First-principles data

HSE06 on r²SCAN+rVV10 geometries gives WS<sub>2</sub>, 6 layers, stacking AbA BcB AbA BcB CaC AbA (stacking notation starts at the bottom, capitals mark anions) (remark: not checked against measurements) a layer 5 contribution to the CBM (layers counted from the bottom) of 0.00 % and a layer 6 contribution to the CBM (layers counted from the bottom) of 0.00 %.